Simulation summary

DD-r2SCAN run on monoclinic HfO2 in P21/c, Lu at the Hf position neighboring Lu at the Hf position (LuHf–LuHf), net spin 1 μB at charge -1 and 0 μB at charge -2, in a metastable form at charge -1 (remark: one charge is never the lowest (negative U); the pair isn't bound at some charges; the host also self-traps holes; such values missed their lab check) finished: vertical optical ionization energy, hole to the valence band, initial charge state -1 = 2.55 eV
rev-vdW-DF2 run on Rh substituting for one Si atom at a depth of 1.9 Å in Si-terminated PtSi(011), axes b < a < c finished: height of Rh relative to the top atomic plane of the clean surface = -2.04 Å, off-center displacement of Rh = 0.38 Å, d_min(Rh–Si) = 2.29 Å, d_min(Rh–Pt) = 2.63 Å, Bader net atomic charge Q(Rh) = -0.45 e, greatest distance moved by a host atom = 0.60 Å
DFT (r2SCAN) run on Be-Hf co-doped wurtzite GaN with 8.33% Be and 8.33% Hf on the cation sites, stress-free, one quasi-random Ga40Be4Hf4N48 cell (remark: not checked against measurements) finished: c-axis longitudinal acoustic velocity with piezoelectric stiffening = 7.43 km/s
r2SCAN ΔSCF on r2SCAN+rVV10 geometries run on ZnO(0001) (wurtzite, hydroxylated, 5.6 bridging OH/nm²), surface Zn atom (bonded to 4 O; 1.3 Å below the adsorbate-free surface's top heavy atom) beside intact adsorbed SiH4, coverage 0.92 per nm² (remark: its lab check passed, but had no case like this; the slab has an unscreened polarization field; the slab's own field lowers the top's lines by roughly 0.2 eV against the substrate's; at best metastable, as a reacted form is lower; a bond of the surface opens) finished: EB(Zn 2p3/2) − EB(substrate Zn 2p3/2) = 0.41 eV, Zn 2p3/2 CLS in the initial-state approximation, relative to the substrate peak = 0.21 eV
PBE0-D3(BJ)/SMD//B3LYP-D4 run on the aqueous cleavage of the Ta-O bond of TaO(OH)2-OTaO(OH)2 (a cluster model of Ta2O5) by H3PO4, 6 further explicit waters, etchant at 1 mol/L, an alternative to the lowest path found, a path on which the metal first binds the new group (remark: this method missed its lab check; the metal has fewer neighbors than in many solids, so may react far more easily than its film; the metal may hold too few waters; ωB97M-V's barriers on metals are below measured ones; forms with a further bridge, which can be much lower, were left out) finished: free energy of activation ΔG_act (25 °C, max. rise from reactants or any prior minimum) = 67.9 kJ mol⁻¹
PBEsol on rescaled r2SCAN geometries run on Ru2Si in Pnma, free-standing 0.61 nm diameter [010] nanowire, 9 atoms per repeat, as Ru6Si3 (remark: not checked against measurements) finished: E − E_bulk per atom at 0 K = 1.586 eV per atom, excess energy per unit nominal surface area at 0 K = 3.00 J/m^2
r2SCAN with HSE06 band edges run on GaAl3P4 in P-43m, Au on Al's site, an ordered alloy (remark: such peaks were too low in GaN) finished: emission maximum assuming radiative electron capture by a center of charge 0 = 1.09 eV
DFT (PBEsol) run on alpha-Ti in P63/mmc, V_{Ti}-mediated Mn_{Ti} diffusion, path: the lowest for long-range travel within one plane finished: migration barrier = 0.57 eV
HSE06 on r2SCAN geometries run on amorphous In-Ga-Zn oxide (In:Ga:Zn = 2:1:3), In atom (neighbours O at 2.10, 2.16, 2.19 and 2.20 Å; H at 1.80 Å; nearest metal Zn at 3.10 Å; 1.8 Å from the defect) at an O vacancy with one H 3.7 Å away (charge +1; as H on metal; the missing O was bonded to 3 In and 2 Zn; the metals nearest to the vacant site are Zn at 2.2 Å, In at 2.2 Å, In at 2.3 Å, In at 2.5 Å and Zn at 2.5 Å) (remark: such values missed their lab check, which had only other elements; a learned potential made the glass; the sign means little, as η is near 1) finished: ¹¹⁵In nuclear quadrupole coupling constant (C_Q) = -238 MHz, asymmetry ηQ of the quadrupole coupling tensor = 0.97
DFT (r2SCAN) run on Zn-site Al near the a-Al2O3/a-InGaZn4O7 interface, 0.0 Å into the amorphous Al2O3 from interface 2, at a site bonded to 3 O, Fermi level at the VBM of amorphous InGaZn4O7, against fcc Al and hcp Zn (remark: one site in one model; not checked against measurements) finished: formation energy, charge state +1 = -4.17 eV
BEEF-vdW on rescaled rev-vdW-DF2 geometries run on subsurface interstitial F under the Al-terminated RuAl(100) surface, the most weakly bound atom of an adsorbed layer of 5.6 F atoms/nm² (4 per cell), with the others left on the surface, most stable site 2.15 to 4.3 Å deep (remark: the same calculation in rev-vdW-DF2 missed its lab check on pure metals; reference state: has an imaginary mode, so a lower structure may lie near) finished: ΔE vs. F(ads) = 5.09 eV
transition-state theory on RPBE with r2SCAN+rVV10's prefactor run on single Sn adatom on clean NiSi(010) (Pnma setting with b as the shortest axis) (remark: the same calculation in r2SCAN+rVV10 missed its lab check on barriers; probably depends on the cell's size; the thin slab distorts; the surface is metastable, as it has a lower form) finished: Γ_hop per path in the easiest direction at 25 °C = 280 s⁻¹, Γ_hop per path in the easiest direction at 100 °C = 28000 s⁻¹, Γ_hop per path in the easiest direction at 250 °C = 5.3e+06 s⁻¹, Γ_hop per path in the easiest direction at 400 °C = 9.7e+07 s⁻¹
HISS run on oxygen interstitial (O_i) in a-In-Ga-Zn-O with In:Ga:Zn = 1:1:2, at a site where it rests at charge 0 as a peroxide ion, with O bonded to Zn at 1.97 Å, In at 2.17 Å, and O bonded to Zn at 2.06 Å, Zn at 2.06 Å, Zn at 2.41 Å (remark: a learned potential made the glass; not checked against measurements, and a related check on crystals missed; one site in one model) finished: E_CBM - E(0/2-) = 1.25 eV, E(0/2-) - E_VBM = 2.22 eV
hybrid DFT (HSE06) run on V_O–NH complex near the m-HfO2(001)/a-SiO2 interface, 0.2 Å into the monoclinic HfO2 from interface 1 (remark: one site in one model; a metastable level; involves a charge at which the stack's own anions bond to each other; this method missed its lab check) finished: ε(+2/+1) − E_VBM (monoclinic HfO2) = 1.33 eV
optB86b-vdW on r2SCAN geometries run on TaN in P-62m, Al at the Ta position (AlTa), the lowest of the inequivalent sites, rich limits set by the pure elements or spontaneous vacancies, ignoring other compounds (remark: not checked against measurements; may not be converged with the cell's size) finished: Al impurity formation energy in the Ta-rich limit, referenced to bulk Al = 1.31 eV, Al impurity formation energy in the N-rich limit, referenced to bulk Al = -1.38 eV
hybrid DFT (HSE06) run on O vacancy with 2 H atoms added near the interface between Al2O3 and Ge(001), 0.4 Å into the amorphous Al2O3 from interface 1, the upper (001) face of Ge against Al2O3 (remark: one site in one model; shallow levels aren't counted; the passivant doesn't stay bonded at the defect; includes a wider rearrangement of the stack; its rebonding leaves an atom further out short of a bond) finished: preferred charge state for a Fermi level at the Ge valence-band edge = 2 e, stable charge state at the Ge CBM = 0.00 e
DFT (r2SCAN) run on Hf-doped MgZnO2 (Pmc2₁), 6.25% Hf_Mg, 1.3×10²¹ cm⁻³, ordered alloy, periodic array of neutral dopants, at the undoped r2SCAN lattice (remark: not checked against measurements) finished: change in Fermi level penetration into the conduction band caused by the spin–orbit interaction (undoped host, rigid-band model, matched electron concentration) = -0.001 eV
RPBE on r2SCAN geometries run on V2N in P-31m, Cr at the vanadium position (Cr_{V}) (remark: not checked against measurements) finished: Cr impurity formation energy, referenced to bulk Cr and bulk V = 0.92 eV
hybrid DFT (HSE06) run on monoclinic ZrO2 in P21/c, Rh on Zr's site, charge +2, spin 3/2, about C1 symmetry, nucleus: Zr with 7 O at 2.03 to 2.29 Å, 3.8 Å from the atom with the most spin (remark: a lower, rearranged state exists) finished: spin density integrated over the atom's Voronoi cell = -0.013 electrons, s-orbital spin population in the atom's PAW sphere = -0.003 electrons, Nd↑ − Nd↓ in the atom's PAW sphere = -0.011 electrons
r2SCAN+rVV10 run on α-quartz SiO2(10-10) with 7.6 vicinal silanols per nm², after adsorbing 6.1 HCl per nm², 1.31 nm² cell finished: pre-modification mean Bader charge, lifted surface O bonded to 2 added H = -1.49 e, average Bader charge after modification on lifted surface O bonded to 2 added H = -1.23 e
optB88-vdW on rev-vdW-DF2 geometries run on clean Pt(111), ordered monolayer of the thiol C12H23F3S (R-SH → RS* + ½ H2, R = 12,12,12-trifluorododecyl), 3.75 molecules per nm², 1 per cell (remark: this kind of calculation missed its lab check; such changes were mostly too negative; noisy by about 0.05 eV) finished: coating-induced work function change = -0.97 eV
CCSD(T)//ωB97X-D3(BJ) run on gas-phase dissociative electron attachment e⁻ + VCl3(NMe2) → VCl3 + NMe2⁻ (remark: not checked against measurements; some of this molecule's thresholds have a large triples correction; spin-contaminated) finished: 0 K thermochemical limit for the reaction = 2.52 eV
DFT (r2SCAN) run on MgZn3Se4 in P-43m, Li at the Zn position (LiZn), an ordered alloy finished: minimum Li–Se interatomic distance in charge state 0 = 2.44 Å, off-center displacement of Li (charge state 0) = 0.17 Å
ωB97M-V/C-PCM//B3LYP-D4 run on Ge-Ge bond oxidation of GeH(GeH3)(OH)-GeH3 (germanium cluster model) by H2O2 with HF in aqueous solution, 3 further explicit waters, etchant at 1 mol/L, its parts already together, multistep oxidation (remark: this method missed its lab check; the change with temperature is unreliable; ωB97M-V's barriers for Ge and SiGe are far above those from measured etch rates) finished: log10(k_Eyring/s⁻¹) per bond at 80 °C with 1 mol/L pre-associated etchant = -8.5
hybrid DFT (HSE06) run on c-BN, Mg at the B position neighboring a N vacancy (MgB–VN), charge +1, spin 1/2, about C3v symmetry, nucleus: B with 4 N at 1.54 to 1.61 Å, 2.37 Å from the atom with the most spin, mean of 6 alike (remark: in a test radical the isotropic part was over 25% off the all-electron value) finished: smallest-magnitude principal value of the ¹¹B hyperfine tensor = 4.24 MHz, intermediate-magnitude principal value of A(¹¹B) = 4.43 MHz, principal ¹¹B hyperfine coupling constant with the largest absolute value = 7.34 MHz, core-polarization correction to the ¹¹B Fermi-contact hyperfine coupling = -0.66 MHz
DFT (r2SCAN) run on amorphous mixed oxide of indium, gallium and zinc in the atomic proportions 2:3:1, O atom (neighbours Zn at 1.98 Å (which has 4 O), Ga at 2.04 Å (5 O), In at 2.12 Å (5 O), In at 2.25 Å (6 O); 5.03 Å from the defect) at an O vacancy holding one H (charge 0; as H on metal; the missing O was bonded to 1 In and 2 Ga; nearest metals Ga at 1.7 Å, In at 2.2 Å, Ga at 2.4 Å, Ga at 3.4 Å and Ga at 3.8 Å) (remark: a learned potential made the glass; this form is never the stable one in HSE06) finished: s-orbital spin population in the atom's PAW sphere = 0.008 electrons, α minus β p-electron population in the atom's PAW sphere = 0.071 electrons
PBEsol on HSE06 geometries run on GaN, Ru interstitial (Ru_{i}), charge +1, spin 1/2, about Cs symmetry, nucleus: Ga with 4 N at 1.94 to 1.95 Å, 4.12 Å from the atom with the most spin, mean of 2 alike (remark: this charge is never the stable one; the isotropic part lacks core polarization) finished: ⁶⁹Ga isotropic hyperfine coupling = 26.4 MHz, ⁶⁹Ga anisotropic hyperfine parameter b (A∥ = a + 2b) = 0.97 MHz
DFT (r2SCAN) run on added fluorine atom in amorphous Ta50Si20N30, in one cell, at the most stable site, with nearby atoms Ta 2.07, Si 2.48, Ta 2.63 Å away (remark: a learned potential made the glass) finished: vibration frequency of the softest of the three fluorine modes in a static host = 152 cm^-1, median of the three fluorine vibration frequencies in the frozen-host approximation = 217 cm^-1, wavenumber of the highest of three localised fluorine modes in a rigid host = 405 cm^-1
RPBE on r2SCAN geometries run on Ta2AlC in P63/mmc, Sn on C's site (remark: not checked against measurements) finished: dissolution energy of Sn with bulk Sn and diamond as reference states = 9.06 eV
DFT (r2SCAN) run on amorphous In-Zn oxide (In:Zn = 1:1), In atom (bonded to 5 O and 1 H; to 6 O without the defect; 1.98 Å from the defect) at interstitial H (charge -1; as H on metal; nearest metals In at 1.9 Å, In at 2.0 Å, In at 2.6 Å, In at 3.2 Å and In at 3.5 Å) (remark: such values missed their lab check, which had only other elements; a learned potential made the glass; usually not the lowest form at this charge) finished: ¹¹⁵In nuclear quadrupole coupling constant (C_Q) = 236 MHz, asymmetry ηQ of the quadrupole coupling tensor = 0.70
PBEsol on HSE06 geometries run on rutile SnO2, Cd at the Sn position (CdSn), charge 0, spin 1, about D2h symmetry, nucleus: Cd with 6 O at 2.12 to 2.15 Å, part of the defect, 2.15 Å from the atom with the most spin (remark: the isotropic part lacks core polarization) finished: A_iso(¹¹¹Cd) = 190 MHz, b(¹¹¹Cd) [A∥ = a + 2b] = 4.72 MHz
LAK on r2SCAN geometries run on Pb-doped 4H-SiC (P6₃mc, 3.0×10²¹ cm⁻³, 6.25% of C sites substituted), periodic array of neutral dopants, site beside 4 Si (hexagonal), at the undoped r2SCAN lattice, site symmetry 3m, no spin-orbit coupling (remark: not checked against measurements; the structure may be peculiar to so small a cell; another form is close in energy, and other methods may prefer it; the doped cell is a semimetal) finished: theoretical mean energy of the lowest Pb p level in the gap (above the valence band edge) = 1.36 eV, theoretical bottom of the lowest Pb p level in the gap (above the valence band edge) = 0.99 eV, theoretical top of the lowest Pb p level in the gap (above the valence band edge) = 1.74 eV, filling of the lowest Pb p level in the gap = 100 %, share on Pb of the lowest Pb p level in the gap = 34 %